YNbCoAu [Amm2], +0.75% uniaxial strain along [001] by LDA → density of states within about 0.2 eV of the Fermi level 0.534 states/eV per atom, mean Fermi velocity 3.434 10⁵ m/s
Nb2FePt3 [R-3m] by MACE-MPA-0 (machine-learned potential) (remark: not the ground state) → shear modulus (Hill average) 106.9 GPa, Young's modulus (Hill average) 274.4 GPa, elastic constant C11 370.1 GPa, elastic constant C12 140.3 GPa, elastic constant C13 131.2 GPa, elastic constant C33 355.1 GPa
CdCoF4 [Cmmm], (010)-layered antiferromagnetic order by HSE03 → calculated band gap 3.34 eV
CaTiO3 [P4mm], on the lattice of PbTiO3 by PBE0 → calculated smallest direct gap 5.232 eV [experiment: unstrained CaTiO3 (orthorhombic perovskite, Pnma): smallest direct gap 3.5 eV (Gamma-Gamma, approximate)]